DFT results

Rb2HgTe (Fm-3m) by DFT-HSE06 -> theoretical band gap Eg 2.63 eV
Rb2Se3 (Cmc21) by DFT-PBE -> theoretical band gap Eg 0.68 eV
RbTlSe2 (I4/mcm, #140) by r2SCAN+rVV10 -> theoretical band gap Eg 1.35 eV
Lu3GeO5N (Cmc21, #36) by DFT-PBE -> theoretical band gap Eg 2.55 eV